{"compound": "ErNiAl2", "space_group": "#63", "method": "DFT (r2SCAN)", "energy of formation [eV per atom]": -0.69}
{"compound": "Sc2InN", "space_group": "#194", "method": "hybrid DFT (HSE06)", "energy of formation [eV per atom]": -1.26}
{"compound": "SmRh3", "space_group": "#194", "method": "DFT (r2SCAN)", "energy of formation [eV per atom]": -0.58}
{"compound": "NaCeS2", "space_group": "#166", "method": "DFT (r2SCAN)", "energy of formation [eV per atom]": -2.09}
{"compound": "Ga10Ge2O19", "space_group": "#1", "method": "DFT (r2SCAN)", "energy of formation [eV per atom]": -1.98}
{"compound": "Sr3PbI8", "space_group": "#2", "method": "DFT (r2SCAN)", "energy of formation [eV per atom]": -1.64}
{"compound": "Sr2OI2", "space_group": "#72", "method": "DFT (r2SCAN)", "energy of formation [eV per atom]": -2.40}
{"compound": "Zr5Ge3", "space_group": "P63/mcm", "method": "DFT (r2SCAN)", "energy of formation [eV per atom]": -0.87}
{"compound": "rocksaline MgMoN2", "method": "r2SCANh", "energy of formation [eV per atom]": -1.06}
{"compound": "TiNb5C5", "space_group": "Cm", "method": "DFT (PBEsol)", "energy of formation [eV per atom]": -0.75}
{"compound": "Zr6Sb2N", "space_group": "#12", "method": "DFT (PBEsol)", "energy of formation [eV per atom]": -0.90}
{"compound": "RbAgZrS3", "space_group": "#11", "method": "DFT (r2SCAN)", "energy of formation [eV per atom]": -1.39}
{"compound": "ZrTi2O", "space_group": "Cmmm", "method": "DFT (r2SCAN)", "energy of formation [eV per atom]": -1.56}
{"compound": "La2AlSb4", "space_group": "#115", "method": "r2SCAN+rVV10", "energy of formation [eV per atom]": -0.92}
{"compound": "LiN3", "space_group": "#12", "method": "r2SCAN+rVV10", "energy of formation [eV per atom]": -0.21, "experiment": "formation enthalpy 10.8 kJ/mol (298 K)"}
{"compound": "Ni2HfSb", "space_group": "P63/mmc", "method": "DFT (r2SCAN)", "energy of formation [eV per atom]": -0.26}
{"compound": "Lu7Y8MnO16(O2)8", "space_group": "#1", "method": "DFT (r2SCAN)", "energy of formation [eV per atom]": -3.09}
{"compound": "SrMg11Cu", "space_group": "C2/m", "method": "DFT (r2SCAN)", "energy of formation [eV per atom]": -0.03}
{"compound": "ZnGa2SnP4", "space_group": "#121", "method": "DFT (r2SCAN)", "energy of formation [eV per atom]": -0.39}
{"compound": "La6PtAg5", "space_group": "#65", "method": "DFT (r2SCAN)", "energy of formation [eV per atom]": -0.42}
{"compound": "NpCuGe", "space_group": "#194", "method": "DFT (r2SCAN)", "energy of formation [eV per atom]": -0.55}
{"compound": "Cu7CdIn8Te16", "space_group": "#82", "method": "HSEsol", "energy of formation [eV per atom]": -0.37}
{"compound": "Ba2Co3O8", "space_group": "#166", "method": "DFT (r2SCAN)", "energy of formation [eV per atom]": -1.66}
{"compound": "Th3Pt3Sb4", "space_group": "#220", "method": "DFT (r2SCAN)", "energy of formation [eV per atom]": -1.27}